lacroixite (NaAlPO4F) / r2SCAN shifted to the HSE06 gap / refractive index at long wavelengths 1.56 / electronic permittivity 2.44 / refractive index at 589 nm 1.57 / birefringence at long wavelengths 0.011 / birefringence at 589 nm 0.011 / Abbe number 99
Ag2TaNbO6 (P4/mmm) / r2SCAN shifted to the HSE06 gap / refractive index at long wavelengths 2.34 / electronic permittivity 5.50 / refractive index at 589 nm 2.46 / birefringence at long wavelengths 0.001 / birefringence at 589 nm 0.003 / Abbe number 15
InZn3CuS5 (P1) / r2SCAN shifted to the HSE06 gap / refractive index at long wavelengths 2.39 / electronic permittivity 5.72 / refractive index at 589 nm 2.58 / birefringence at long wavelengths 0.031 / birefringence at 589 nm 0.036 / onset of direct absorption at 1 per μm 2.25 eV
C14H6BiClN2O4 (P-1) / r2SCAN+rVV10 shifted to the HSE06 gap / refractive index at long wavelengths 2.00 / electronic permittivity 4.01 / refractive index at 589 nm 2.11 / birefringence at long wavelengths 0.554 / birefringence at 589 nm 0.675 / Abbe number 12
CaLi4As2 (R-3m) / r2SCAN shifted to the HSE06 gap / refractive index at long wavelengths 2.72 / electronic permittivity 7.37 / refractive index at 589 nm 3.12 / birefringence at long wavelengths 0.127 / birefringence at 589 nm 0.266 / onset of direct absorption at 1 per μm 2.65 eV
Mg4CsAsP2 (P4/mmm) / r2SCAN+rVV10 shifted to the HSE06 gap / refractive index at long wavelengths 2.53 / electronic permittivity 6.41 / refractive index at 589 nm 2.78 / birefringence at long wavelengths 0.035 / birefringence at 589 nm 0.058 / onset of direct absorption at 1 per μm 2.64 eV
silver(I) fluoride (P63/mmc) / r2SCAN shifted to the HSE06 gap / refractive index at long wavelengths 1.94 / electronic permittivity 3.78 / refractive index at 589 nm 2.03 / birefringence at long wavelengths 0.002 / birefringence at 589 nm 0.012 / onset of direct absorption at 1 per μm 2.66 eV; vs expt.: AgF (NaCl type, Fm-3m): electronic permittivity 3 (infrared reflectivity oscillator fit); AgF (phase not stated): refractive index 1.73 (extrapolated to infinite wavelength)
Ce2BaO4 (Pnma) / r2SCAN+U shifted to the HSE06 gap / refractive index at long wavelengths 2.01 / electronic permittivity 4.04 / refractive index at 589 nm 2.10 / birefringence at long wavelengths 0.024 / birefringence at 589 nm 0.026 / onset of direct absorption at 1 per μm 2.35 eV
Sr4GeTeBr2 (P2/m) / r2SCAN+rVV10 shifted to the HSE06 gap / refractive index at long wavelengths 2.74 / electronic permittivity 7.50 / refractive index at 589 nm 2.51 / birefringence at long wavelengths 0.245 / birefringence at 589 nm 0.304 / onset of direct absorption at 1 per μm 0.57 eV
CuMg2GaSe4 (I-42m) / r2SCAN shifted to the HSE06 gap / refractive index at long wavelengths 2.38 / electronic permittivity 5.67 / refractive index at 589 nm 2.60 / birefringence at long wavelengths 0.072 / birefringence at 589 nm 0.106 / onset of direct absorption at 1 per μm 2.30 eV
PaK2I2Br4 (C2/m) / r2SCAN+rVV10 shifted to the HSE06 gap / refractive index at long wavelengths 1.77 / electronic permittivity 3.14 / refractive index at 589 nm 1.80 / birefringence at long wavelengths 0.045 / birefringence at 589 nm 0.052 / Abbe number 34
rubidium metatitanate (Cmcm) / r2SCAN shifted to the HSE06 gap / refractive index at long wavelengths 1.80 / electronic permittivity 3.25 / refractive index at 589 nm 1.83 / birefringence at long wavelengths 0.060 / birefringence at 589 nm 0.064 / Abbe number 37